| crystal | system | functional | remark | result |
|---|---|---|---|---|
| Si2H6(ad) → 2 SiH3(ad) on Mo(110) (N(CH3)2 precoverage: 4.5 nm⁻²) | 1.12 nm² of surface per periodic cell | harmonic transition-state theory on optB88-vdW//rev-vdW-DF2 | the same calculation in rev-vdW-DF2 missed its lab check on clean surfaces' barriers; the layer rearranges into a higher form than its reference, and a lower one may exist; only an estimate, as no saddle converged | log10 of the backward rate constant in s⁻¹ (300 °C, per site at unit coverages) -18.3 |
| TiF4* → TiF3* + F* on the Al-terminated Al3Ti(110) surface | - | harmonic transition-state theory on r²SCAN+rVV10//rev-vdW-DF2 | the same calculation in rev-vdW-DF2 missed its lab check on barriers; may include the slab's own magnetism | log10 of the backward rate constant in s⁻¹ (300 °C, per site at unit coverages) 9.6 |
| splitting of Ti(C2H4)(CH3)Cl2* into Ti(CH3)Cl2* and C2H4* on Al-terminated γ-TiAl(110) | - | harmonic transition-state theory on RPBE//rev-vdW-DF2 | may include the slab's own magnetism | log10 of the backward rate constant in s⁻¹ (300 °C, per site at unit coverages) 12.8 |
| surface reaction SiF3CH3(a) → SiF2CH3(a) + F(a) on the Si termination of tetragonal MoSi2(112) in the presence of 14.5 preadsorbed F atoms per nm² | 1.24 nm² of surface per periodic cell | harmonic transition-state theory on rev-vdW-DF2 | this method missed its lab check on clean surfaces' barriers; the surface itself rearranges; the layer rearranges into a higher form than its reference, and a lower one may exist; an adsorbed state may be short-lived; the layer has a lower arrangement that the search missed; counts from the reactant's rearranged layer; the top may be too high, as its layer is in a higher form than the reactant's; may include a further rebuilding of the surface | log10 of the backward rate constant in s⁻¹ (300 °C, per site at unit coverages) 3.0 |
| H-transfer step from adsorbed CH3CH2CH2CH3 to the Ru(10-15) surface, CH3CH2CH2CH3* → CH3CH2CH2CH2* + H* | - | harmonic transition-state theory on RPBE//rev-vdW-DF2 | - | log10 of the backward rate constant in s⁻¹ (300 °C, per site at unit coverages) 4.8; log10 of the reaction probability per collision from the gas (300 °C) -10.6 |
| CoH(PF2)(PF3)* dissociation into CoH(PF3)* and PF2* on the Al/Co-terminated CoAl(110) surface | - | harmonic transition-state theory on RPBE//rev-vdW-DF2 | a ligand is bound by another atom than usual; the program warned about an electronic state; may include the slab's own magnetism | log10 of the backward rate constant in s⁻¹ (300 °C, per site at unit coverages) 8.8 |
| the reaction cyclo[CH2CH2CH2CH2CH2CH2CHCH]* → cyclo[CH2CH2CH2CHCH2CH2CHCH]* + H* on Cu(111) | - | harmonic transition-state theory on RPBE//rev-vdW-DF2 | - | log10 of the backward rate constant in s⁻¹ (300 °C, per site at unit coverages) 10.3; log10 of the reaction probability per collision from the gas (300 °C) -22.8 |
| cleavage of adsorbed Si3H8 into adsorbed SiH3SiH2SiH2 and one H adatom on the Si-terminated (021) face of TiSi2 in the C49 structure (lattice constants ordered a < c < b) | - | harmonic transition-state theory on optB88-vdW//rev-vdW-DF2 | the same calculation in rev-vdW-DF2 missed its lab check on barriers; the barrier may be too low, as DFT didn't follow the whole path | log10 of the backward rate constant in s⁻¹ (300 °C, per site at unit coverages) 4.8; log10 of the reaction probability per collision from the gas (300 °C) -0.1 |
| TaBr3* → TaBr2* + Br* on the Si-terminated TaSi2(10-12) surface | - | harmonic transition-state theory on optB88-vdW//rev-vdW-DF2 | the same calculation in rev-vdW-DF2 missed its lab check on barriers | log10 of the backward rate constant in s⁻¹ (300 °C, per site at unit coverages) 9.5 |
| Cl-transfer step from adsorbed RhCl(PF3)2 to the Rh(211) surface, RhCl(PF3)2* → Rh(PF3)2* + Cl* | - | harmonic transition-state theory on r²SCAN+rVV10//rev-vdW-DF2 | the same calculation in rev-vdW-DF2 missed its lab check on barriers; it probably has a faster way to split; the slab's lower magnetic state isn't used | log10 of the backward rate constant in s⁻¹ (300 °C, per site at unit coverages) 7.0; log10 of the reaction probability per collision from the gas (300 °C) 0.0 |
| I loss from adsorbed SiI3N(C(CH3)(NCH(CH3)2))(CH(CH3)2) to give SiI2N(C(CH3)(NCH(CH3)2))(CH(CH3)2)* and I* on the Si termination of NiSi2(111) | - | harmonic transition-state theory on rev-vdW-DF2 | this method missed its lab check on barriers; the barrier may be too low, as DFT didn't follow the whole path | log10 of the backward rate constant in s⁻¹ (300 °C, per site at unit coverages) -2.0; log10 of the reaction probability per collision from the gas (300 °C) -5.3 |
| Al(CH3O)I* → Al(CH3O)* + I* on the Al-terminated Al3Ta(110) surface | - | harmonic transition-state theory on RPBE//rev-vdW-DF2 | the surface itself rearranges; a lower minimum than the products' lies just after the saddle | log10 of the backward rate constant in s⁻¹ (300 °C, per site at unit coverages) 10.5 |